DFT results

Zr4NO in I41md, no. 109 by r2SCAN => cell length a 7.650 Å, c-axis lattice parameter 6.592 Å, ρ_calc 6.800 g cm⁻³, nearest-neighbor distance averaged over all atoms 2.241 Å, minimum first-shell distance around N 2.238 Å, largest N–ligand distance in the first coordination shell 2.275 Å